Computed values

| Compound | Case | Method | Remark | Result |
|---|---|---|---|---|
| cyclo[CH2CH2CH2CHCHCH] adsorbed on Mo/N-terminated β-Mo2N(001) | - | r2SCAN+rVV10//rev-vdW-DF2 | the same calculation in rev-vdW-DF2 missed its lab check | formation energy ΔE$_{f}$ with respect to gaseous CH$_{4}$ and H$_{2}$ 4.14 eV |
| the reaction NiCp2(g) + 1/3 Si3H8(g) → NiSi(s) + 2 CpH(g) + 1/3 H2(g) | - | rev-vdW-DF2 | this method missed its lab check, putting depositions too far uphill | reaction energy (electronic) -2.18 eV; reaction free energy at 200 °C with each gas at 1 bar -2.64 eV; reaction free energy at 300 °C with each gas at 1 bar -2.75 eV; reaction free energy at 400 °C with each gas at 1 bar -2.86 eV |
| amorphous InGaZnO4 (cooled at 3 K/ps) | O atom (bonded to 1 In, 2 Ga and 1 Zn; 2.90 Å from the defect) at an O vacancy (charge +2; the missing O was bonded to 1 In, 1 Ga and 1 Zn; nearest metals Zn at 2.3 Å, Zn at 2.8 Å, Ga at 3.0 Å, Ga at 3.0 Å and In at 3.2 Å) | DFT-r2SCAN | not checked against measurements; a learned potential made the glass; without the cell's charged background, about 0.2 eV higher per unit of positive charge; with the core hole its sign may differ | initial-state O 1s core-level shift (CLS) from the mean O binding energy in the defect-free film 0.44 eV; ΔE$_{B}$(O 1s, initial state) with respect to the same site in the defect-free cell 0.15 eV |
| gas-phase dissociation YEtCl2 → YCl2 + C2H5 | - | ωB97M-V//ωB97X-D3(BJ) | not checked against measurements | bond dissociation energy at 0 K 2.85 eV |
| the gas-phase dissociation GeCl4(py) → GeCl4 + pyridine | py: pyridine | PBE0-D3(BJ)//ωB97X-D3(BJ) | not checked against measurements | bond dissociation energy at 0 K 0.17 eV |
| the gas-phase reaction Al(N(CH3)2)(C2H5)2 → Al(N(CH3)2)(C2H5) + C2H5 | - | CCSD(T)//PBE0-D3(BJ) | not checked against measurements | Δ$_{r}$H(298 K) 321.0 kJ mol⁻¹ |
| 2H-molybdenum diselenide | interstitial B atom (B$_{\mathrm{i}}$) | r2SCAN+rVV10 with HSE06 band edges | a lower state may be missing; a charge may not be stable; such peaks were too low in GaN | vertical emission energy for radiative hole capture by the -1 state 0.46 eV |
| gas-phase reaction Sc(nPr)3 → Sc(nPr)2 + nPr | - | CCSD(T)//PBE0-D3(BJ) | not checked against measurements | bond dissociation enthalpy, ΔH_298 306.8 kJ mol⁻¹ |